Computed values

Formula  Symmetry  System  Method  Remark  Result
fifth transition state in the aqueous oxidation of the Si-Sn bond of SiF3-SnH3 (a cluster model of SiGeSn) by HO2⁻  -  3 further explicit waters, etchant at 1 mol/L, multistep oxidation; at this point: H transfer  B3LYP-D4/C-PCM  -  Si-Sn distance (bond to the leaving group) 4.530 Å; magnitude of the imaginary frequency 360 cm-1
Al3Sc  Pm-3m  interstitial C  r2SCAN + defect scattering theory  not checked against measurements  residual resistivity in the dilute limit 14.0 μΩ cm per at.%
the reaction CH3CH2C* → CH3CHC* + H* on Mo(321)  -  -  RPBE//rev-vdW-DF2  not checked against measurements  reaction energy (each species adsorbed separately) -0.38 eV
amorphous HfO2 surface bearing 6.7 OH groups per nm²  -  reaction O-H* + MoCl5 → O-MoCl4* + HCl, simulation cell cross-section 1.19 nm²  r2SCAN+rVV10  one patch of a glass that a learned potential made; other bonds change too  length of the new Mo-O bond in the product 1.71 Å
4H-SiC (P63mc) with Al on 2.78% of the Si sites (1.3×10²¹ cm⁻³)  -  periodic array of neutral dopants, site beside 4 C (hexagonal), at the undoped r2SCAN lattice, site symmetry 3m, no spin-orbit coupling  LAK on r2SCAN geometries  not checked against measurements; another form is close in energy, and other methods may prefer it  Fermi level below the valence band edge (undoped host with as many holes in jellium) 0.199 eV
AgSb2Y  P4/nmm  relaxed using the r2SCAN functional  r2SCAN  -  mean Fermi velocity 10.1 ×10⁵ m/s
Ga2O3 (amorphous)  -  O atom (bonded to 3 Ga; 3.95 Å from the defect) at interstitial H (charge -1; as H on metal; nearest metals Ga at 1.6 Å, Ga at 2.5 Å, Ga at 2.6 Å, Ga at 2.8 Å and Ga at 3.7 Å)  r2SCAN  such values missed their lab check; a learned potential made the glass; usually not the lowest form at this charge; includes a lasting rearrangement of the glass  quadrupole coupling C_Q of ¹⁷O 6.37 MHz; field-gradient asymmetry η 0.14
clean C54-TiSi2(001) slab  -  surface Ti atom (bonded to 8 Si, and to Cl of the adsorbate; 0.1 Å above the adsorbate-free surface's top heavy atom) beside reacted Si2Cl6 (split into Cl2Si2 (on Si and Ti), 3 × Cl (on Ti) and Cl (on Si and Ti)), coverage 0.64 × 10¹⁴ cm⁻²  RPBE ΔSCF on r2SCAN+rVV10 geometries  its lab check passed, but had no case like this; the thin slab distorts; the surface is metastable, as it has a lower form; its calibration, in a metal, may not carry over; other products may be lower  core-level Ti 2p3/2 binding energy (from the Fermi level, calibrated to one measured line) 454.16 eV
surface-bound TiBr3 on (210)-oriented TiSi (silicon termination, axial lengths b < c < a)  -  -  rev-vdW-DF2  this method missed its lab check on binding energies  harmonic free energy of adsorption at 10 Pa (200 °C) -1.94 eV; harmonic free energy of adsorption at 10 Pa (300 °C) -1.66 eV; harmonic free energy of adsorption at 10 Pa (400 °C) -1.38 eV
model 3 of SiO2 on polar 4H-SiC surfaces  -  C atom (bonded to 4 Si at 1.82 to 1.87 Å; 2.6 Å from the defect's centre; 1.5 Å into the 4H-SiC from the interface at the Si face (0001) of 4H-SiC) at a C dangling bond (backed by three Si, a C adatom on the hollow site) (charge 0; spin moment 1 μB; 0.4 Å into the amorphous SiO2 from the interface at the Si face (0001) of 4H-SiC) in a stack  HSE06 ΔSCF  atoms' shifts narrowly missed their lab check; one small model of the interface; the mean of any spin-split line  core-level C 1s binding-energy shift (relative to the mean line inside the 4H-SiC without the defect) -0.54 eV
pair of neutral Al and I atoms in vacuum  -  lowest state found, E(AB) − E(A) − E(B)  scalar-relativistic MP2  not checked against measurements  interaction energy (0.25 Å apart) 7378.3 eV; interaction energy (0.3 Å apart) 4921.7 eV; interaction energy (0.35 Å apart) 3417.9 eV; interaction energy (0.4 Å apart) 2413.9 eV; interaction energy (0.45 Å apart) 1748.5 eV; interaction energy (0.6 Å apart) 772.8 eV
a-InGaO (In:Ga = 2:1)  -  In atom (bonded to 6 O; 3.61 Å from the defect) at interstitial H (charge +1; as a hydroxyl; nearest metals In at 2.4 Å, In at 2.6 Å, In at 2.7 Å, In at 2.7 Å and Ga at 2.9 Å)  HSE06 on r2SCAN geometries  such values missed their lab check, which had only other elements; a learned potential made the glass  quadrupole coupling C_Q of ¹¹⁵In -174 MHz
gas-phase reaction [GaCl2(OtBu)]2 → 2 GaCl2(OtBu)  -  -  a collision-limit estimate on CCSD(T)//PBE0-D3(BJ)  not checked against measurements  log10 of an upper bound on the high-pressure rate constant in s⁻¹ (200 °C) -6.8; log10 of an upper bound on the high-pressure rate constant in s⁻¹ (300 °C) -1.9; log10 of an upper bound on the high-pressure rate constant in s⁻¹ (400 °C) 1.5
Li adatom on a free-standing 1T-ZrS2 monolayer with a nearest-neighbour S divacancy across the layer, one vacancy in the top and one in the bottom face  -  -  HSE06+rVV10 on r2SCAN+rVV10 geometries  not checked against measurements; the empty opening is metastable; assumes that the spin changes freely  barrier to pass through the sheet from where it lands 1.60 eV
gas-phase ion-pair formation e⁻ + SnF(dmamp) → Sn(dmamp)⁺ + F⁻ + e⁻  -  dmamp: 1-dimethylamino-2-methyl-2-propoxo  B2GP-PLYP-D3(BJ)//ωB97X-D3(BJ)  not checked against measurements  thermochemical threshold energy at 0 K 7.36 eV
the reaction RuH(PF2)2* → Ru(PF2)2* + H* on Ru(0001)  -  -  harmonic transition-state theory on r2SCAN+rVV10//rev-vdW-DF2  the same calculation in rev-vdW-DF2 missed its lab check on barriers; no saddle, as the path falls straight to the products  log10 of the forward rate constant in s⁻¹ (200 °C) 13.0; log10 of the forward rate constant in s⁻¹ (300 °C) 13.1; log10 of the forward rate constant in s⁻¹ (400 °C) 13.0; log10 of the backward rate constant in s⁻¹ (300 °C, per site at unit coverages) 11.5
bare tungsten(110)  -  MoCl5 adsorbed on a full inhibitor layer of HCOOH (bound by HCOOH → CHO2* + ½ H2; 7.4 per nm²), simulation cell cross-section 1.48 nm²  transition-state theory on optB88-vdW//r2SCAN+rVV10  not checked against measurements; with estimated vibrations  Arrhenius activation energy of molecular desorption (400 °C) 1.75 eV; log10 of the rate constant of molecular desorption in s⁻¹ (250 °C) 0.8; log10 of the rate constant of molecular desorption in s⁻¹ (400 °C) 4.6; log10 of the rate constant of molecular desorption in s⁻¹ (550 °C) 7.0
pair of neutral Cl and Sc atoms in vacuum  -  lowest electronic state located, positive if the negative end points away from Sc  scalar-relativistic r2SCAN  -  dipole moment (1 Å apart) 1.11 D; dipole moment (1.1 Å apart) 0.88 D; dipole moment (1.2 Å apart) 0.19 D; dipole moment (1.3 Å apart) 0.57 D; dipole moment (1.4 Å apart) 0.90 D; dipole moment (1.5 Å apart) 0.92 D
the gas-phase ligand exchange Ga(CH3)3 + TiCl4 → Ga(CH3)2Cl + Ti(CH3)Cl3  -  -  PBE0-D3(BJ)//ωB97X-D3(BJ)  not checked against measurements  reaction enthalpy at 298 K 4.2 kJ/mol
gas-phase reaction SiH3(SH) → SiH2 + H2S  -  -  transition-state theory on r2SCAN-D4//PBE0-D3(BJ)  not checked against measurements; the saddle lies below the separated products  log10 of the high-pressure rate constant in s⁻¹ (200 °C) -15.4; log10 of the high-pressure rate constant in s⁻¹ (300 °C) -9.7; log10 of the high-pressure rate constant in s⁻¹ (400 °C) -5.8
the aqueous equilibrium [Cu(H2O)6]²⁺ + C4H4O4²⁻ ⇌ [Cu(C4H4O4)(H2O)5] + H2O  -  ligand, in any protonation state: succinate  PBE0-D3(BJ)/SMD//B3LYP-D4 with 12 explicit outer waters  the same calculation in ωB97M-V/SMD missed its lab check; the method's mean absolute error on like measurements is 2.2 log units  log10 of the binding constant at 25 °C 7.9
cation-codoped polar orthorhombic Hf0.5Zr0.5O2 containing Sc (12.5% of cation sites) and Ta (12.5% of cation sites)  -  stress-free, one SQS (Hf12Zr12Sc4Ta4O64), homogeneous switching, polar layers become spacers and spacers become polar  r2SCAN  not checked against measurements  energy of the reversed state relative to the start, with the dopants left in place 1.5 meV per formula unit; spontaneous polarization (half the charge switched along c) 52.2 μC/cm²
hydroxylated rutile SnO2(110) with 4.7 terminal OH and 4.7 bridging OH per nm², with MoF6 adsorbed  -  molecular adsorption, coverage 0.78 nm⁻²  HSE06-D3//r2SCAN+rVV10  not checked against measurements; depends on the slab's thickness  adsorption energy (negative if bound) -0.52 eV
α-cristobalite SiO2(101) with 4.9 F per nm²  -  Al atom (bonded to 2 C and Cl, and to F of the surface) of intact adsorbed AlMe2Cl, coverage 0.61 per nm²  r2SCAN+rVV10  -  bond length Al-C 1.94 Å; bond length Al-Cl 2.15 Å; bond length Al-F (to the surface) 2.12 Å; height above the adsorbate-free surface's top heavy atom 1.4 Å
outdiffusion of fluorine at the CoSi2(111) surface with Si termination  -  2.0 × 10¹⁴ F atoms/cm², migration from the most favorable site 2.58–5.16 Å deep to the most favorable one no deeper than 2.58 Å  r2SCAN+rVV10 on rescaled rev-vdW-DF2 geometries  not checked against measurements; the thin clean slab is slightly more stable with its upper planes slid  overall barrier (without zero-point energy) 0.50 eV
gaseous IrOCl4⁻  -  triplet, anion of: tetrachlorooxoiridium  r2SCAN-D4//ωB97X-D3(BJ)  the singlet is spin-contaminated, so the true gap is probably about twice this  electronic energy of the singlet relative to the triplet 0.27 eV
substitutional N on the O site in amorphous In-Ga-O (In:Ga = 1:2)  -  first coordination shell of the O site before defect formation: Ga 1.85 Å, In 2.12 Å, In 2.19 Å, Ga 2.21 Å  HISS  a learned potential made the glass; not checked against measurements, and a related check on crystals missed; a single hole may be bound too weakly; one site in one model; a lower form of another sort isn't counted  transition level below conduction band (+1/0) 0.39 eV; transition level below conduction band (0/-1) 3.49 eV; transition level above valence band (+1/0) 3.49 eV; transition level above valence band (0/-1) 0.39 eV
reaction Cu(cyclo[CCHCHCHCH])(P(CH3)3)* → Cu(P(CH3)3)* + cyclo[CCHCHCHCH]* on Cu(111)  -  -  harmonic transition-state theory on r2SCAN+rVV10//rev-vdW-DF2  the same calculation in rev-vdW-DF2 missed its lab check on barriers  log10 of the forward rate constant in s⁻¹ (200 °C) 3.9; log10 of the forward rate constant in s⁻¹ (300 °C) 5.6; log10 of the forward rate constant in s⁻¹ (400 °C) 6.8; log10 of the backward rate constant in s⁻¹ (300 °C, per site at unit coverages) 13.1
dimerized Si(100) (2×1) fully covered by OH/H pairs, one per dimer, with the OH groups in line along one side of the row  -  surface O atom (bonded to Si; accepting an H bond from O; 0.1 Å above the adsorbate-free surface's top heavy atom) beside reacted 1,3-dimethylimidazol-2-ylidene (turned into C5H9N2 (with H from the slab, with no bond to the surface)), coverage 0.85 × 10¹⁴ cm⁻²  HSE06 ΔSCF on r2SCAN+rVV10 geometries  other products may be lower  core-level O 1s binding energy (from the vacuum level of the adsorbate-free surface, calibrated to one measured line) 533.38 eV
SiTa2  I4/mcm  point defect V_{Ta}  r2SCAN + defect scattering theory  not checked against measurements; spin-orbit coupling would change it  residual resistivity in the dilute limit (averaged over directions) 58.2 μΩ cm per at.%; residual resistivity in the dilute limit (along a) 66.0 μΩ cm per at.%; residual resistivity in the dilute limit (along c) 42.6 μΩ cm per at.%
fluorinated silica glass (SiOF) at 7 at.% F (simulated as Si36F8O68)  -  reaction Si-F + H2O → Si-OH + HF of one molecule with one Si-F bond, at one 1.58 Å bond picked for a low transition state, with the attacked Si bonded to 1 F and 3 O, and the leaving F to 1 Si, in the product  r2SCAN+rVV10  the glass is a bond-switching model  Bader charge of the attacked Si 3.26 e; Bader charge of the molecule's O -1.47 e
clean Si0.75Ge0.25(001)-2×1  -  band of the scissor of SiH2 bonded to Si (mixed with the scissor of SiH2 bonded to two Si; one mode per cell) at the reacting site after the step Si2H6(g) → Si2H5* + H* (at the two atoms of one dimer (bare Si and bare Si)), supercell cross-section 2.4 nm²  PBEsol  not checked against measurements; the product may have lower forms; rough, from few k-points  infrared intensity (per cell, summed over both in-plane directions) 170 km/mol